Simulation summary

With r²SCANh, we obtain for AgPH₂S (#3) a volume of 17.8 Å³ per atom.

With TASK, we obtain for chalcopyrite-type CuPN₂ a calculated TASK lowest direct band gap minus fundamental band gap of 0.23 eV.

With r²SCAN+rVV10, we obtain for Ga2Te3 (I-4) a crystal density of 5.59 g/cm³, a decomposition energy ΔE_d (compound minus competing phases) of 49 meV atom⁻¹ and a cohesive energy of 3.05 eV atom⁻¹. Experiment gives Ga2Te3 (F-43m) a cohesive energy of 3.04 eV per atom (heats of formation). Experiment gives Ga2Te3 (α, F-43m) a density of 5.57 g/cm³ (300 K).

Calculations on the (010) surface of Li2ZnSnS4 (Pc) with r2SCAN yield an ionization potential of 6.50 eV.